| formula | space group | case | functional | remark | result |
|---|---|---|---|---|---|
| CH3C(CH)OH adsorbed on Ru(10-11) | - | - | RPBE//rev-vdW-DF2 | the same calculation in rev-vdW-DF2 missed its lab check | E_form (ref. CH4(g), H2O(g), H2(g)) 3.37 eV |
| dissociative (e,2e) reaction of gas-phase RuH2Cl2 leading to atomic Cl and rearranged RuH2Cl⁺ | - | - | CCSD(T)//ωB97X-D3(BJ) | not checked against measurements; a ground state's spin is unsure | thermodynamic threshold energy at 0 K 11.97 eV |
| H interstitial in 2:1:2 (In:Ga:Zn) amorphous In-Ga-Zn oxide | - | E_F at CBM, ½H2 as reference state, 161-atom structure no. 2 | HSE06 (relaxed in HSE06) | a learned potential made the glass; not checked against measurements | formation energy E^f[X^q] of the lowest-energy site, q = +1 -1.32 eV; lowest formation energy over sites at charge -1, considering only hydride configurations at -1 0.67 eV |
| interstitial O in amorphous In-Ga-Zn oxide (In:Ga:Zn = 1:1:2) | - | at a site where it rests at charge 0 as a peroxide ion, with O bonded to Ga at 1.94 Å, Zn at 1.98 Å, Zn at 2.24 Å, and O bonded to Zn at 2.09 Å, Zn at 2.22 Å, Fermi level at the conduction band minimum, against ½O2 | DFT-HSE06 | a learned potential made the glass; not checked against measurements, and a related check on crystals missed; one site in one model | energy required to form the defect in charge state 0 0.86 eV; energy required to form the defect in charge state -2 -1.36 eV |
| loss of one I atom from adsorbed SiI3 to the surface, forming SiI2* and I*, on Si-terminated CoSi2(111) | - | - | RPBE//rev-vdW-DF2 | not checked against measurements | Δ_rE for separately adsorbed species -0.42 eV |
| surface step TiF4* + H* → TiF3* + HF* on γ-TiAl(110) terminated by Al | - | - | harmonic transition-state theory on optB88-vdW//rev-vdW-DF2 | the same calculation in rev-vdW-DF2 missed its lab check on barriers | lg(k_f/s⁻¹) at 200 °C, site-normalised, unit coverages -15.2; lg(k_f/s⁻¹) at 300 °C, site-normalised, unit coverages -10.1; lg(k_f/s⁻¹) at 400 °C, site-normalised, unit coverages -6.5; lg(k_rev/s⁻¹) at 300 °C, site-normalised, unit coverages 11.5 |
| monoclinic indium gallium zinc oxide (InGaZnO4) | P2/m | O_i-Mg_Zn complex, cation-ordered structure, lowest-energy configuration for each charge state | DD-r2SCAN | the pair may not be bound; not checked against measurements | (1+/0) donor level above the valence band 1.32 eV; pressure derivative of the (+1/0) level position above the valence-band maximum -14 meV/GPa; rate of change with pressure of E_C − E_T for the (+1/0) level 37 meV/GPa |
| amorphous SiO2 with 1.4 free OH per nm² | - | etch step (*O)3SiF + HF(g) → (*O)2SiF2 + *OH (HF breaking the Si-O back bond, with a neighbouring group of the surface as the proton's relay), at the Si that starts bonded to F at 1.58, O at 1.63, O at 1.63 and O at 1.65 Å, whose 1.63 Å bond breaks, 1.45 nm² cell | transition-state theory on RPBE//r2SCAN+rVV10 | r2SCAN+rVV10 missed its lab check on barriers; one patch of a glass that a learned potential made; one site of one small amorphous model; other bonds change too; the surface is metastable, as it has a lower form | log₁₀[r(1 Torr, 25 °C)/s⁻¹] for reaction from the gas phase (r per free site) -24.6; log₁₀[r(1 Torr, 250 °C)/s⁻¹] for reaction from the gas phase (r per free site) -12.7; log₁₀[r(1 Torr, 600 °C)/s⁻¹] for reaction from the gas phase (r per free site) -6.3; log base 10 of the per-second reaction rate constant of the adsorbed species at 25 °C -17.0 |
| c-boron monoarsenide | - | point defect Ta_i, defects of charge +1 at 1 × 10²⁰ cm⁻³, no scattering by free electrons or holes | PBEsol (partly with r2SCAN force constants) + T-matrix and Boltzmann transport | the same calculation in r2SCAN missed its lab check on dopants that give free carriers; from a small supercell, whose images affect the defect strongly | thermal conductivity (lattice part, 200 K) 86.3 W/(m·K); thermal conductivity (lattice part, 400 K) 58.1 W/(m·K); thermal conductivity (lattice part, 600 K) 47.6 W/(m·K) |
| loss of one Cl atom from adsorbed AlCl2I to the Al/Ni-terminated NiAl(110) surface, leaving AlClI* and Cl* | - | - | harmonic transition-state theory on optB88-vdW//rev-vdW-DF2 | the same calculation in rev-vdW-DF2 missed its lab check on barriers | lg(k_rev/s⁻¹) at 300 °C, site-normalised, unit coverages 11.3; base-10 logarithm of the reactive sticking coefficient at 300 °C 0.0 |
| gaseous W(PF3)2 | - | name: bis(trifluorophosphine)tungsten | ωB97M-V without VV10//ωB97X-D3(BJ) | not checked against measurements | orientationally averaged static electronic polarizability 15.9 Å³ |
| Al2O3-covered Al0.25Ga0.75N(0001) | - | added F atom (bonded to 2 Al at 1.69 to 2.01 Å with an angle of 142°; 1.4 Å into the amorphous Al2O3 from the interface at the N face (000-1) of Al0.25Ga0.75N) at an O vacancy with added 2 F (charge 0; 1.2 Å into the amorphous Al2O3 from the interface at the N face (000-1) of Al0.25Ga0.75N) in a stack | r2SCAN ΔSCF on HSE06 geometries | atoms' shifts narrowly missed their lab check; one small model of the interface; the glass has partly ordered | fluorine 1s core-electron binding energy (ref. Al0.25Ga0.75N VBM, single-line experimental calibration) 685.09 eV |
| monoclinic gallium sesquioxide | - | Vac_Ga-F_O complex, charge 0, spin 1, on the Ga site with 4 O at a mean 1.84 Å and the O site with 3 Ga at a mean 1.91 Å, about C1 symmetry, nucleus: F with 2 Ga at 1.95 to 1.97 Å, part of the defect, 6.33 Å from the atom with the most spin | DFT-HSE06 | in a test radical the isotropic part was over 25% off the all-electron value | isotropic ¹⁹F hyperfine coupling constant -0.09 MHz; ¹⁹F axial hyperfine parameter (A∥ − a_iso)/2 1.22 MHz |
| a-InGaZnO (In:Ga:Zn = 3:1:2) | - | In atom (bonded to 5 O; to 6 O without the defect; 2.27 Å from the defect) at an O vacancy (charge +2; the missing O was bonded to 2 In and 2 Zn; nearest metals Zn at 1.9 Å, In at 2.2 Å, In at 2.3 Å, Zn at 2.5 Å and In at 3.6 Å) | DFT-r2SCAN | not checked against measurements; a learned potential made the glass; without the cell's charged background, about 0.2 eV higher per unit of positive charge; with the core hole its sign may differ | initial-state ΔBE(In 1s) vs. the In mean in the defect-free film 0.01 eV; initial-state indium 1s core-electron binding energy minus that of the same atom without the defect 0.52 eV |
| cubic Li2AgAl | F-43m | J ⟂ [10-1] within the (111) surface plane, single crystal, Fuchs-Sondheimer-type diffuse surfaces with p = 0 | r2SCAN + a Boltzmann size-effect model | not checked against measurements; its bulk resistivity comes from a calculation that missed its lab check | 295 K resistivity of a 5 nm-thick film 15.7 μΩ·cm; 295 K resistivity of a 10 nm-thick film 11.2 μΩ·cm; 295 K resistivity of a 20 nm-thick film 8.78 μΩ·cm |
| dissociative ionization of gaseous Ga(OH)3 by electron impact to give Ga(OH)2 + OH⁺ + 2 e⁻ | - | - | CCSD(T)//ωB97X-D3(BJ) | not checked against measurements | thermodynamic threshold energy at 0 K 17.38 eV |
| gas-phase reaction SiHMe(OEt)2 → SiH(OEt)2 + Me | - | - | PBE0-D3(BJ) | - | Si-C bond length to the leaving ligand in the reactant 1.854 Å; overall Wiberg-Mayer bond order between the leaving ligand and the rest of the complex 0.87; relaxed stretching force constant of the bond being broken 303 N/m; net charge on the dissociating ligand in the undissociated reactant from Bader analysis -0.70 e; vertical electronic dissociation energy (unrelaxed fragments) 437 kJ/mol |
| orthorhombic nickel monosilicide (NiSi) | Pnma | point defect Pd_Si | DFT-r2SCAN | - | relaxation volume V_rel calculated with a supercell of 192 lattice sites 3.3 Å³; minimum interatomic distance between the defect atom and Ni 2.49 Å; Δr(Pd), displacement of the defect atom from the site centre 0.13 Å; QTAIM charge of the Pd defect atom -0.40 e |
| In2O3(111) (bixbyite phase, hydroxylated, 3.4 μ-OH/nm²) + 1.1 adsorbed HF/nm² | - | reaction HF(g) → HF(surface, split or whole), periodic surface cell, 1.78 nm² in area | HSE06//r2SCAN+rVV10 | not checked against measurements; a rebuilt layer, which a real surface needn't reach | mean ΔE_rxn from zero up to this coverage -1.42 eV; ΔE_r averaged over the coverage interval starting at 0.6 nm⁻² and ending at this coverage -1.46 eV |
| homogeneous gas-phase protolytic reaction between AlH(CH3)2 and HCl producing AlH(CH3)Cl and CH4 | - | - | CCSD(T)//ωB97X-D3(BJ) | - | ΔH_rxn at 298 K -170.2 kJ/mol |
| interstitial F in amorphous In-Zn oxide (In:Zn = 1:5) | - | at a site where it rests at charge -1 as a fluoride ion, with F bonded to Zn at 2.10 Å, In at 2.21 Å, In at 2.28 Å, Fermi level at the conduction band minimum, against ½F2 | HSE06 (relaxed in HSE06) | a learned potential made the glass; not checked against measurements; one site in one model | energy required to form the defect in charge state -1 -3.27 eV |
| amorphous Ga-Zn oxide (Ga:Zn = 1:5) | - | Zn atom (bonded to 4 O; 3.62 Å from the defect) at an O vacancy (charge 0; the missing O was bonded to 2 Ga and 1 Zn; nearest metals Ga at 1.4 Å, Ga at 1.6 Å, Zn at 1.7 Å, Zn at 3.3 Å and Zn at 3.4 Å) | HSE06 on r2SCAN geometries | such values missed their lab check; a learned potential made the glass | nuclear quadrupole coupling constant C_Q of ⁶⁷Zn 23.4 MHz |
| Hf0.5Zr0.5O2 (polar orthorhombic, No. 29) doped with In and Nb on 12.5% and 12.5% of the cation sites respectively | - | unstressed, one Hf12Zr12In4Nb4O64 special quasi-random structure, single-domain, long axis labelled 1, positive 3 along the polarization relative to the fluorite parent phase | DFT (LDA) | not checked against measurements | piezoelectric stress constant e33 -1.78 C/m2; piezoelectric stress constant e31 -1.95 C/m2; piezoelectric stress constant e32 -1.64 C/m2; piezoelectric stress constant e15 -0.28 C/m2; piezoelectric stress constant e24 0.74 C/m2 |
| a shorted capacitor of wurtzite Al0.67Sc0.33N (0001) between Al(111) electrodes | - | 8 cation planes thick, ordered alloy with zigzag chains of the rarer cation, fcc Al strained to fit the film, abrupt single-domain model, with 1/3 N removed and 1/3 O added for each outermost cation at its top interface, polarized toward the top interface | PBEsol on r2SCAN+rVV10 geometries | not checked against measurements; an electrode reconstructed; an electrode reconstructed in the reference capacitor; includes any change in the interface's reconstruction | energy change from the stoichiometric interface (relative to N2 and O2 at 0 K, uncorrected) -2.47 eV per N replaced |
| AuCu3-type LaTl3 | - | - | RPBE + Boltzmann transport with electron-phonon scattering | the same calculation in r2SCAN missed its lab check | phonon contribution to the electrical resistivity at 295 K 25.2 μΩ·cm; EMFP at 295 K (ρλ product / phonon-limited resistivity) 5.41 nm |
| interstitial O2 in amorphous In-Zn-O (In:Zn = 1:2) | - | charge -2, as a peroxide ion, with O bonded to Zn at 1.95 Å, Zn at 2.03 Å, Zn at 2.50 Å, and O bonded to In at 2.20 Å, In at 2.22 Å, Zn at 2.48 Å | DFT-r2SCAN | a learned potential made the glass | interatomic distance in the O–O bond 1.489 Å; highest harmonic frequency from a partial Hessian of the defect atoms only 857 1/cm; mean Bader charge on those oxygen atoms -0.71 e |
| CoO adsorbate on Co(0001) | - | - | rev-vdW-DF2 | - | shortest bond from adsorbate Co to surface Co 2.21 Å; nearest surface Co distance from adsorbate O 1.92 Å; Co–O bond distance in the adsorbate 1.96 Å |
| germanium (Ge) | - | point defect Ag_Ge | r2SCAN with HSE06 band edges | an unsure finite-size correction; unreliable, as a larger cell changes the relaxation energy greatly; this method missed its lab check on levels | ⟨ħω⟩ (e⁻ capture, initial q = 0) 24 meV |
| fifth transition state in the aqueous cleavage of the Si-N bond of Si(NH2)3-NHSiH3 (a cluster model of silicon nitride) by HF with H3PO4 | - | 3 further explicit waters, etchant at 1 mol/L, its parts already together, associative path; at this point: H transfer | ωB97M-V/SMD//B3LYP-D4 | - | WBI(Si–N_leaving) 0.57; net atomic charge of the silicon centre from intrinsic atomic orbitals 1.77 e; IAO atomic charge on the departing N atom -1.07 e |
| nitrogen substituting for oxygen in amorphous indium gallium oxide with In:Ga = 1:1 | - | n-type limit (E_F at the CBM), chemical potentials set by ½N2 and ½O2, original first shell of the O site: Ga at 1.83 Å, In at 2.09 and 2.10 Å | HISS | a learned potential made the glass; not checked against measurements, and a related check on crystals missed; one site in one model | energy required to form the defect in charge state -1 4.07 eV |
| Sc–ligand bond breaking in Sc(CH3CH(CH2)CH3)Cl2* to produce ScCl2* + CH3CH(CH2)CH3* on the Al/Sc-terminated Al3Sc(111) slab | - | - | rev-vdW-DF2 | this method puts whole depositions too far uphill | Δ_rE for separately adsorbed species 0.12 eV |
| H interstitial in amorphous Ga-Zn-O (Ga:Zn = 2:1) | - | number of atoms: 168, sample index: 8 | HSE06 + transition-state theory with r2SCAN prefactors | a learned potential made the glass; the activation energy is too high, to judge by measurements | log10 D (cm²/s) at 100 °C, q = +1 -18.0; log10 D (cm²/s) at 200 °C, q = +1 -14.6; log10 D (cm²/s) at 300 °C, q = +1 -12.4; log10 D (cm²/s) at 400 °C, q = +1 -10.8 |